ScPdAs [Pnma, no. 62]
functional: r²SCAN
theoretical band gap: 0.00 eV

Mg2Au3Sb [P-3m1, no. 164]
functional: HISS+SOC
theoretical band gap: 0.00 eV